tetragonal La$_2$PSb$_2$Sc$_2$(1 0 0) (space group I4/mmm), 7.2 Å thick layer by r²SCAN -> work function Φ 3.2 eV
monoclinic PdSe$_3$Sn (space group C2/m), Al$_{\mathrm{Pd}}$, substitution level 1/6 by HSE -> computed widest band gap in the vicinity of the Fermi level 1.075 eV, computed energy gap between occupied and unoccupied states 0.000 eV
tetragonal BiSn$_5$Y$_8$ (space group I$\bar{4}$), Bi$_{\mathrm{Y}}$[0] (site 1 of 2), supercell size: 28 atoms, reference: pure elements by r2SCAN+SOC (remark: doubtful: it includes the strain energy of another functional's geometry) -> ΔE$_f$ 1.9 eV
triclinic As$_6$Ga$_3$In$_4$P (space group P1), V$_{\mathrm{In}}$[0] (site 1 of 4), supercell size: 28 atoms, reference: pure elements by GGA-PBEsol -> ΔE$_f$ 3.5 eV